* SrGa2Te4 [#66]: PET-OMat-S (machine-learned potential) lowest optical phonon at the zone centre (negative if imaginary) 30.26 cm⁻¹
* tungsten triselenide (WSe3) [#204], -3% isotropic strain within the (001) plane: MACE-MPA-0 (machine-learned potential) (remark: without LO-TO splitting) top optical phonon 250 cm⁻¹
* Ti6HfAl [#187], +0.5% isotropic strain within the (0001) plane: hybrid DFT (HSE06) lowest optical phonon at the zone centre (negative if imaginary) -78.43 cm⁻¹
* Ir4Ni2AlIn5 [I4/mmm]: MACE-MPA-0 (machine-learned potential) (remark: without LO-TO splitting) top optical phonon 243 cm⁻¹
* Pb2MnO2Cl2 [#139]: DFT (r2SCAN) theoretical band gap 0.00 eV
* RbScGeBr5Cl [#1]: hybrid DFT (HSE06) theoretical band gap 3.93 eV
* aluminium monosulfide (AlS) [#166]: PBE0 theoretical smallest direct gap 4.001 eV
* TiNbGaC [#164]: DFT (LDA) density of states within about 0.2 eV of the Fermi level 0.320 states/eV per atom
* LuCo2Ge2 [#139]: PBEsol+U volume 14.9 Å³ per atom
* chalcopyrite silver aluminium diselenide, +1% strain applied along the [001] axis: DFT-PBEsol (remark: without LO-TO splitting) top optical phonon 352 cm⁻¹
* Al2Se5 [#12]: SCAN+rVV10 hole mass (harmonic mean over directions) 0.818 m_e
* Ta3CN2 [#46]: DFT (r2SCAN) volume 11.6 Å³ per atom
* LuCuOS [R-3m]: DFT-PBEsol hole mass (harmonic mean over directions) 0.735 m_e, shear modulus (Hill average) 58.92 GPa, Young's modulus (Hill average) 153.7 GPa, elastic constant C11 209.4 GPa, elastic constant C12 106.3 GPa
* Zr3InN [Pm-3m]: DFT (r2SCAN) (remark: without LO-TO splitting) top optical phonon 482 cm⁻¹
* Ti2TaPb [#123]: DFT (LDA) volume 17.7 Å³ per atom
* Cd2Zn2S3Se [#38]: PET-OMAD-S (machine-learned potential) volume 22.6 Å³ per atom
* ordered Al0.4In0.6N [#44]: PET-OMAD-S (machine-learned potential) shear modulus (Hill average) 68.49 GPa, Young's modulus (Hill average) 179.1 GPa, Poisson's ratio (Hill average) 0.307, Vickers hardness (empirical estimate) 10.34 GPa, longitudinal speed of sound in a polycrystal 6.487 km/s, transverse speed of sound in a polycrystal 3.420 km/s
* Nb3Mo3NiAl [#25]: DFT-PBEsol bulk modulus 214 GPa
* Ti4WRu3 [#123]: HSEsol theoretical band gap 0.00 eV
* GaIn2BP4 [#6]: WC theoretical band gap 0.47 eV
* Tl2Ag2SeTe [#187]: AM05 lowest optical phonon at the zone centre (negative if imaginary) -31.33 cm⁻¹
* Zn2TaN3 [#36]: DFT (r2SCAN) lattice constant a 9.797 Å, lattice constant b 5.734 Å, lattice constant c 5.376 Å, density 7.780 g/cm³, mean distance to the nearest neighbour 1.958 Å
* La3Ga2 [I4/mmm], +1.5% biaxial strain in the (001) plane: DFT-PBEsol volume 26.8 Å³ per atom
* B4P2AsSb [#115]: DFT-PBEsol bulk modulus 143 GPa